Calculated properties

With r2SCAN meta-GGA, we obtain for a (010) slab of Hf2(AsO4)2(SO4) [Cc] (half a plane of Hf termination above O, 3 O, 2 O, 2 O, AsS, 3 O and O) a surface energy of 1.1 J/m².
Calculations on the (1-11) C24H28B2CaN16O2 surface [P-1] (H (out of CH2) termination above CN (out of C2H2N), H, C2H2N, CH2 (out of C2H2N), H, C2N, H, CH (out of CH2) and HO) with r2SCAN+rVV10 yield a surface energy of 0.3 J/m².
With r2SCAN meta-GGA, we obtain for the (011) La4Ga2O9 cuspidine surface (O termination above O and 2 Ga) a surface energy of 1.0 J/m².
Calculations on the (110) Heusler Ru2VGa surface (Ru2VGa termination above Ru2VGa) with r2SCAN meta-GGA yield a surface energy of 2.6 J/m².
Calculations on the (001) ThCr2Si2-type BaRh2As2 surface (half a plane of Ba termination above As) with r2SCAN meta-GGA yield a surface energy of 0.6 J/m².
Calculations on the (101) tetragonal Sr2MgWO6 surface (half a plane of Mg termination above O) with r2SCAN meta-GGA yield a surface energy of 1.4 J/m².
With r2SCAN meta-GGA, we obtain for the (111) antiperovskite Y3SnC surface (half a plane of C termination above Y3Sn) a surface energy of 1.6 J/m².
With r2SCAN meta-GGA, we obtain for the (101) YZr2N3 surface [I4/mmm] (half a plane of Y termination above N) a surface energy of 2.3 J/m².
Calculations on the (10-11) Sr2CaO3 surface [P-3m1] (half a plane of Ca termination above O) with r2SCAN meta-GGA yield a surface energy of 1.0 J/m².
With r2SCAN meta-GGA, we obtain for the (101) V3Zn2 surface [I4/mmm] (Zn termination above V) a surface energy of 2.3 J/m².
With r2SCAN meta-GGA, we obtain for the (10-10) hexagonal Fe3Sn surface (Sn termination above Fe) a surface energy of 1.2 J/m².
Calculations on the (10-10) corundum-type Mg4Nb2O9 surface (Mg2O2 termination above O) with r2SCAN meta-GGA yield a surface energy of 1.3 J/m².
With r2SCAN meta-GGA, we obtain for the (310) FeNi2 surface [C2/m] (FeNi2 termination above FeNi2) a surface energy of 2.2 J/m².
With r2SCAN meta-GGA, we obtain for the (010) La2Ir3Ge5 surface [Ibam] (Ge termination above Ir) a surface energy of 1.1 J/m².
With r2SCAN+U, we obtain for a (121) slab of holmium orthoferrite (HoFeO3) (O termination above 2 O, O and O) a surface energy of 1.4 J/m².
Calculations on the (010) BaCrP2O7 surface [P-1] (2 O termination above Cr) with r2SCAN+U yield a surface energy of 0.2 J/m².